Computed values

SrPdH2 (space group P4/mmm) / r2SCAN meta-GGA / mass density: 5.97 g/cm^3 / energy above the convex hull of competing phases: 31 meV/atom / E_coh: 3.22 eV per atom / density of states at the Fermi energy: 0.24 per eV per atom
Nd2S5Ti (space group Pbam, #55) / r2SCAN meta-GGA / mass density: 4.86 g/cm^3 / energy above the convex hull of competing phases: 42 meV/atom
ClSSc (space group P2_1/m, #11) / rev-vdW-DF2 / mass density: 2.69 g/cm^3
BaS3Ta (space group P6_3/mmc, #194) / r2SCAN meta-GGA / mass density: 5.82 g/cm^3 / E_coh: 5.53 eV per atom / density of states at the Fermi energy: 0.23 per eV per atom; vs measured: density = 5.8 g/cm³ (hexagonal, BaVS3 type)
AlCCa2Co2 (space group Immm, #71) / r2SCAN meta-GGA / mass density: 3.68 g/cm^3 / energy above the convex hull of competing phases: 117 meV/atom / E_coh: 4.28 eV per atom / density of states at the Fermi energy: 0.59 per eV per atom
BaLiSb (space group P6_3/mmc, #194) / r2SCAN meta-GGA / mass density: 4.58 g/cm^3 / energy above the convex hull of competing phases: -67 meV/atom / E_coh: 3.20 eV per atom
BeCaO4Si (space group Cc, #9) / r2SCAN meta-GGA / mass density: 3.05 g/cm^3 / energy above the convex hull of competing phases: 19 meV/atom / E_coh: 6.31 eV per atom
Rb2Na2BaP2 (space group P21/m) / r2SCAN+rVV10 / mass density: 3.26 g/cm^3 / energy above the convex hull of competing phases: 35 meV/atom / E_coh: 2.49 eV per atom
MoSi4V (space group P4/mmm, #123) / r2SCAN meta-GGA / mass density: 5.53 g/cm^3 / E_coh: 5.26 eV per atom / density of states at the Fermi energy: 0.274 per eV per atom
Cl2I2Ta (space group Immm, #71) / r2SCAN+D4 / mass density: 5.40 g/cm^3 / energy above the convex hull of competing phases: -19 meV/atom
Nd2SbTe3 (space group Pccm) / r2SCAN+rVV10 / mass density: 7.28 g/cm^3 / energy above the convex hull of competing phases: 6 meV/atom / density of states at the Fermi energy: 0.14 per eV per atom
LaP2Ru2 (space group I4/mmm, #139) / r2SCAN meta-GGA / mass density: 7.53 g/cm^3 / energy above the convex hull of competing phases: -87 meV/atom / E_coh: 5.81 eV per atom / density of states at the Fermi energy: 0.54 per eV per atom
CuDy3GeSe7 (space group P6_3, #173) / r2SCAN meta-GGA / mass density: 6.99 g/cm^3 / energy above the convex hull of competing phases: 7 meV/atom; vs measured: density = 7.118 g/cm³ (hexagonal, single crystal, calculated from X-ray cell)
Ca3Au4P4 (space group P-3m1) / r2SCAN+rVV10 / mass density: 7.70 g/cm^3 / energy above the convex hull of competing phases: 69 meV/atom / E_coh: 4.05 eV per atom / density of states at the Fermi energy: 0.27 per eV per atom
LiBa2CuP2 (space group Pnma) / r2SCAN meta-GGA / mass density: 4.60 g/cm^3 / energy above the convex hull of competing phases: 14 meV/atom / E_coh: 3.70 eV per atom
AlF6Lu (space group P4_2/n, #86) / r2SCAN meta-GGA / mass density: 4.52 g/cm^3 / energy above the convex hull of competing phases: 29 meV/atom / E_coh: 5.75 eV per atom
Al3CoTh2 (space group R-3m, #166) / r2SCAN meta-GGA / mass density: 8.30 g/cm^3 / energy above the convex hull of competing phases: 111 meV/atom / E_coh: 4.92 eV per atom / density of states at the Fermi energy: 0.60 per eV per atom
AlC2KN4 (space group I-42d, #122) / r2SCAN meta-GGA / mass density: 1.94 g/cm^3 / energy above the convex hull of competing phases: -6 meV/atom / E_coh: 5.46 eV per atom
ClInSeSn (space group P4/nmm, #129) / vdW-DF3-opt2 / mass density: 4.93 g/cm^3 / energy above the convex hull of competing phases: 40 meV/atom
AcAlHIn (space group P3m1, #156) / r2SCAN meta-GGA / mass density: 6.94 g/cm^3 / E_coh: 3.52 eV per atom
Nb2O5 (space group Cmm2, #35), no spin / r2SCAN+rVV10 / mass density: 4.53 g/cm^3 / E_coh: 6.86 eV per atom; vs measured: Nb2O5 (phase not stated): density = 4.47 g/cm³, cohesive energy = 6.79 eV per atom
LaNi2Si2 (space group I4/mmm, #139) / r2SCAN meta-GGA / mass density: 6.37 g/cm^3 / energy above the convex hull of competing phases: -9 meV/atom / E_coh: 5.29 eV per atom / density of states at the Fermi energy: 0.71 per eV per atom
Cl2Mg3Ru4Y7 (space group P4mm, #99) / r2SCAN+rVV10 / mass density: 5.37 g/cm^3 / energy above the convex hull of competing phases: 46 meV/atom / E_coh: 4.72 eV per atom / density of states at the Fermi energy: 0.55 per eV per atom
BeMo2O7 (space group C2, #5) / r2SCAN meta-GGA / mass density: 4.56 g/cm^3 / E_coh: 5.66 eV per atom
PdBeH (space group P4/mmm) / r2SCAN meta-GGA / mass density: 7.35 g/cm^3 / energy above the convex hull of competing phases: 373 meV/atom / density of states at the Fermi energy: 0.26 per eV per atom
CaPbBr4 (space group P21212) / optB86b-vdW / mass density: 4.59 g/cm^3
As4Ho2MgZr (space group P4/mmm, #123) / r2SCAN meta-GGA / mass density: 6.91 g/cm^3 / energy above the convex hull of competing phases: 75 meV/atom / density of states at the Fermi energy: 0.16 per eV per atom
GeRu2Se2Sn (space group Pm, #6) / r2SCAN+rVV10 / mass density: 8.30 g/cm^3 / energy above the convex hull of competing phases: 56 meV/atom / E_coh: 4.72 eV per atom
AlAuGeSe4 (space group C2, #5) / r2SCAN meta-GGA / mass density: 5.25 g/cm^3 / energy above the convex hull of competing phases: 35 meV/atom / E_coh: 3.49 eV per atom
Na2Ti2O4(OH)2·H2O (space group P2, #3) / r2SCAN+rVV10 / mass density: 3.01 g/cm^3 / energy above the convex hull of competing phases: 49 meV/atom / E_coh: 4.92 eV per atom
BCoNb (space group Pnma, #62) / r2SCAN meta-GGA / mass density: 8.30 g/cm^3 / energy above the convex hull of competing phases: 47 meV/atom / E_coh: 6.30 eV per atom / density of states at the Fermi energy: 0.67 per eV per atom
CdCl2Cs2F2 (space group I4/mmm, #139) / r2SCAN+rVV10 / mass density: 4.51 g/cm^3 / energy above the convex hull of competing phases: 14 meV/atom / E_coh: 3.46 eV per atom